Simulation summary

Ca1 Fe4 Hf1 [F-43m, no. 216] by MACE-MPA-0 (machine-learned potential) => min. optical phonon freq. at Γ (imag. as negative) 103.5 cm⁻¹
Br1 Cs1 I2 Sn1 [P4/mmm, no. 123] by revPBE => min. optical phonon freq. at Γ (imag. as negative) -59.13 cm⁻¹
Au2 La3 Na1 O6 [C2/m, no. 12] by MACE-MPA-0 (machine-learned potential) => min. optical phonon freq. at Γ (imag. as negative) -56.14 cm⁻¹
NiAs-type PtSn [P63/mmc, no. 194] by PBEsol => min. optical phonon freq. at Γ (imag. as negative) 76.90 cm⁻¹
WC-type tungsten mononitride by PBE => min. optical phonon freq. at Γ (imag. as negative) 448.3 cm⁻¹
Cl3 Li1 Tl1 [Fm-3m, no. 225] by MACE-MPA-0 (machine-learned potential) => min. optical phonon freq. at Γ (imag. as negative) -173.6 cm⁻¹
Al1 B2 P6 Sb3 [P31m, no. 157] by PET-MAD-S 1.6 (machine-learned potential) => min. optical phonon freq. at Γ (imag. as negative) 73.25 cm⁻¹
wurtzite silicon carbide by Tersoff (force field) => min. optical phonon freq. at Γ (imag. as negative) 344.2 cm⁻¹
ordered Sc0.6In0.4N [R-3m, no. 166] by PBE => min. optical phonon freq. at Γ (imag. as negative) 79.57 cm⁻¹, direction-averaged optical dielectric constant 9.405, zero-frequency electronic refractive index (directional average) 3.067
ordered Sn0.2Si0.8C [P3m1, no. 156], (0001) plane strained biaxially by -1.2% by GFN1-xTB (tight binding) => min. optical phonon freq. at Γ (imag. as negative) 88.54 cm⁻¹
cubic zinc selenide, (001) plane strained biaxially by +1.5% by PBEsol => min. optical phonon freq. at Γ (imag. as negative) 204.4 cm⁻¹
Ru3Te5Se [Cm] by PET-OMat-S (machine-learned potential) => min. optical phonon freq. at Γ (imag. as negative) 67.10 cm⁻¹